First-principles data

[DFT-r2SCAN] tetragonal zirconium germanate (ZrGeO4) [I41/a]: density = 6.00 g/cm³, energy above competing phases = -12 meV/atom, cohesive energy = 6.26 eV/atom
[r²SCAN+rVV10] Al2BiP [I-42d]: density = 4.81 g/cm³, energy above competing phases = 66 meV/atom, cohesive energy = 3.69 eV/atom